triclinic Mg2MoO5 (P-1, No. 2) by DFT (r2SCAN) => atomic volume 11.3 Å3/atom
CaBi2SiO6 (Pna21) by DFT (r2SCAN) => E_form -2.27 eV per atom
triclinic La2ZnNiS6 (P1, No. 1) by r2SCAN+rVV10 => largest atomic magnetic moment 1.11 Bohr magnetons, volume magnetization μ0M 0.01 T, magnitude of the spin polarisation P at the Fermi energy 20 %
tetragonal Co2SiO4 (I-42d, No. 122) by hybrid DFT (HSE06) => largest atomic magnetic moment 2.53 Bohr magnetons, volume magnetization μ0M 0.00 T, energy gain of the FM state over the most stable alternative spin configuration -15 meV per magnetic atom; vs measured: Co2SiO4 (Pnma): ordered moment = 3.9 μB (for Co, 4.2 K, Co1 (4a) site, neutron diffraction)
cubic Mg3VCoNi (F-43m, No. 216) by DFT (r2SCAN) => E_form -0.08 eV per atom
trigonal Lu3Cu2FeO7 (P3m1, No. 156) by r2SCAN+U => E(lowest collinear) − E(spin spiral) 10.3 meV per magnetic atom, twist rate of the spin spiral 703 ° per nm, pitch length of the magnetic spiral 5 Å, angle away from parallel or antiparallel alignment for the spiral's nearest rotating spins 60 °
hexagonal Lu2CuFeO5 (P-6m2, No. 187) by r2SCAN+U => E(lowest collinear) − E(spin spiral) 10.3 meV per magnetic atom, twist rate of the spin spiral 724 ° per nm
orthorhombic HfSiF8 (Pca21, No. 29) by r2SCAN+rVV10 => density 4.73 g/cc, signed distance to the hull of all other phases (positive above) 27 meV/atom, atomization energy per atom 5.59 eV per atom
tetragonal Ni9Sn (P4/mmm, No. 123) by DFT (r2SCAN) (remark: the magnetic order is undecided) => total magnetic moment per atom 0.49 μ_B/atom
tetragonal CdAs2 (I4122, No. 98), (411) slab by DFT (r2SCAN) => γ_surf 0.55 J/m²
GaTi2SbO8 (P2/c), (010) surface by DFT (r2SCAN) => γ_surf 1.29 J/m²
tetragonal YZn2MoO6 (I41/acd, No. 142) by DFT (r2SCAN) => atomic volume 12.1 Å3/atom
monoclinic Cu2WO6 (Pc, No. 7) by DFT (r2SCAN) => atomic volume 12.2 Å3/atom
Cs3MgInSn3 (P21/m) by r2SCANh => total magnetic moment per atom 0.00 μ_B/atom
cubic GeV2S4 (Fd-3m, No. 227) by DFT (r2SCAN) => modulus of rigidity 39 GPa, Young's modulus (Y) 102 GPa
cubic FeGa4 (I-43d, No. 220) by DFT (r2SCAN) => atomic volume 17.9 Å3/atom